DFT results

formula; space group; system; theory; calculated smallest direct gap [eV]
CaN₆; Fddd; (100) biaxial strain, ε = -3.6%; vdW-DF-cx; 3.353